Formula, Symmetry, Case, Functional, Remark, Result
Ni2Si, Pnma, "Co_i diffusion, lattice constants ordered as b < a < c", DFT (r2SCAN), not checked against measurements, activation energy for migration in the [010] direction 0.48 eV; 3D migration barrier 0.52 eV; dissolution energy of Co at the rate-limiting saddle point (reference: bulk cobalt) 4.02 eV; true interstitial energy above the ground-state configuration on a host lattice site 0.10 eV; interstitial migration energy E_m along a path that never takes a substitutional site 0.52 eV
wurtzite BeO, P63mc, "Ca_i diffusion, path: the lowest for long-range travel within one plane, charge +2", DFT (r2SCAN), depends on the cell's size; not checked against measurements, "migration barrier E_m 1.93 eV; migration volume (positive if pressure raises the barrier) 0.0 Å^3; strain derivative of the migration barrier for biaxial strain in the (001) plane (tensile positive) 211 meV/%; smallest signed change in migration barrier per unit tensile strain over all orientations, uniaxial stress along [100] 70 meV/%; largest (most positive) strain coefficient of the migration energy among orientations, under uniaxial tension along [100] 85 meV/%"
TiN, Fm-3m, Os_i diffusion, optB86b-vdW on r2SCAN geometries, not checked against measurements, 3D migration barrier 0.89 eV; dissolution energy of Os at the rate-limiting saddle point (reference: bulk osmium) 11.72 eV
HfN, Fm-3m, Fe_i diffusion, RPBE on r2SCAN geometries, not checked against measurements, 3D migration barrier 0.20 eV; dissolution energy of Fe at the rate-limiting saddle point (reference: bulk iron) 7.06 eV; true interstitial energy above the ground-state configuration on a host lattice site 0.05 eV; interstitial migration energy E_m along a path that never takes a substitutional site 0.15 eV
RuAl, Pm-3m, "Si diffusing by the vacancy mechanism, Si substituting for Ru together with an Ru vacancy as the initial state, whose lowest-energy solute-vacancy complex places Si on an Al site", RPBE on r2SCAN geometries, not checked against measurements; activation energies built on it missed their lab check, "3D migration barrier 1.96 eV; E_saddle,max (solute hops) − E_min (solute–vacancy pair) 1.94 eV"
ScAl, Pm-3m, "Na diffusing by the vacancy mechanism, substitutional on the Sc site, paired with V_Sc", optB86b-vdW on r2SCAN geometries, "not checked against measurements; the whole cell distorts, so it may depend on the cell's size; an upper bound; activation energies built on it missed their lab check", "3D migration barrier 1.64 eV; E_saddle,max (solute hops) − E_min (solute–vacancy pair) 1.08 eV"
diffusion of the pair of substitutional Ti and a vacancy on Al sites in bulk CsCl-type RhAl, -, -, RPBE, not checked against measurements, migration activation energy 2.62 eV
TiSi, Pnma, "Be_i diffusion, b < c < a", PBEsol on r2SCAN geometries, not checked against measurements, activation energy for migration in the [010] direction 2.22 eV; 3D migration barrier 2.65 eV; dissolution energy of Be at the rate-limiting saddle point (reference: bulk beryllium) 4.13 eV
NbC, Fm-3m, Os_i diffusion, PBEsol on r2SCAN geometries, not checked against measurements; the ideal crystal is unstable in this method, 3D migration barrier 1.16 eV; dissolution energy of Os at the rate-limiting saddle point (reference: bulk osmium) 10.28 eV
HfB2, P6/mmm, "Cr diffusing by the vacancy mechanism, substitutional on the Hf site, paired with V_Hf", DFT (r2SCAN), not checked against measurements; activation energies built on it missed their lab check, "migration barrier within the (001) plane 5.61 eV; upper bound on the 3D migration barrier 8.80 eV; E_saddle,max (solute hops) − E_min (solute–vacancy pair) 3.38 eV"
diffusion of the pair of substitutional Mn and a vacancy on Si sites in bulk MnP-type NiSi, -, -, DFT (r2SCAN), not checked against measurements, migration activation energy 1.29 eV
bixbyite Y2O3, -, "Mn_i diffusion, path: the lowest for long-range travel, charge +3", hybrid DFT (HSE06), depends on the cell's size; not checked against measurements, migration barrier E_m 1.11 eV
OsAl, Pm-3m, "Ru diffusing by the vacancy mechanism, substitutional on the Al site, paired with V_Al", RPBE on r2SCAN geometries, not checked against measurements; an upper bound; activation energies built on it missed their lab check, "3D migration barrier 4.22 eV; E_saddle,max (solute hops) − E_min (solute–vacancy pair) 1.92 eV"
diffusion of the pair of substitutional Ag and a vacancy on Si sites along the (112)[1-10] symmetric tilt grain boundary in C11b WSi2, -, -, DFT (r2SCAN), not checked against measurements; may depend on the cell's width, "migration barrier E_m, [1-10] direction 2.24 eV; minimum migration barrier over directions, relative to the bulk value 1.42 eV; migration barrier in the easiest direction minus the bulk's, plus the segregation energy -1.03 eV"
diffusion of the pair of substitutional Al and a vacancy on Si sites in bulk tetragonal MoSi2, -, -, RPBE, the same calculation in r2SCAN missed its lab check, migration activation energy 0.56 eV
NbN, P-6m2, "Cr diffusing by the vacancy mechanism, substitutional on the Nb site, paired with V_Nb", optB86b-vdW on r2SCAN geometries, not checked against measurements; activation energies built on it missed their lab check, "migration barrier within the (001) plane 2.69 eV; upper bound on the 3D migration barrier 3.27 eV; E_saddle,max (solute hops) − E_min (solute–vacancy pair) 1.93 eV"